Formula  Space group  Case  Functional  Remark  Result
BaMg₂AuAg  I4mm  (100) facet, 8.9 Å film  HSEsol  doubtful: it includes the strain energy of another functional's geometry  E_surf 0.7 J/m2
LaHfNbN₃  P2₁/m  (100) facet, 11.1 Å film  PBEsol  -  vacuum work function 3.0 eV
GeCu2O4  C2/c  Ti substituting for Ge, 1 in 4  PBEsol  -  calculated energy separation between the highest filled and lowest empty states 0.041 eV
Si₂GeSn  I2₁2₁2₁  Pb_Si (next to 2 Ge and 2 Si), 1 in 16  r2SCAN  -  a 5.815 Å; lattice parameter b 5.816 Å; cell length c 11.66 Å; mean distance between the dopant and its 4 nearest neighbours 2.657 Å; volumetric strain based on volume per atom 2.406 %
Sr₂Ru₃O₈  C2/m  -  HISS  -  magnetization M 0.5 Bohr magnetons per atom
GdMn4Cu3O12  Im-3  neutral Gd-on-Cu antisite, 40-atom cell  PBEsol  -  near-Fermi-level density of states (DOS, window half-width ≈ 0.4 eV) 0.355 states/eV per atom; spin polarization near EF 11.34 %; total spin moment per cell 40.1 Bohr magnetons; largest atomic spin magnetic moment 6.896 Bohr magnetons
TlCdSb  Pnma  (010) facet, 7.4 Å film  HSE06  -  calculated minimum vertical band gap 0.854 eV
V3Mo5N8  P-6m2  -  PBEsol  -  C33 813.0 GPa; C44 253.6 GPa; Hill-averaged Poisson ratio 0.231